Task: estimate the revPBE result for monoclinic LaTaO₄ (remark: doubtful: it includes the strain energy of another functional's geometry).
Answer: enthalpy of formation -3.09 eV/atom